[transition-state theory on r²SCAN+rVV10 (no better than guessing on published processes)] clean Ru(0001) vs. amorphous SiO2 with 4.1 OH/nm², initial uptake of tricarbonyl(2,3-dimethylbutadiene)ruthenium after the inhibitor butylphosphonic acid (100 Pa; a layer with a one-molecule gap in each cell wherever it stays), precursor partial pressure 10 Pa (remark: this method missed its lab check on sticking probabilities; first steps on ideal surfaces, not a film's selectivity; one patch of a glass that a learned potential made; the slab has a lower form; this approach missed its lab check on selectivity; uptake on Ru(0001) is rough; uptake on SiO2 may be too high): log10 of the ratio of the uptake rate on Ru(0001) to that on SiO2 at 150 °C = -18.8, log10 of the ratio of the uptake rate on Ru(0001) to that on SiO2 at 250 °C = -15.5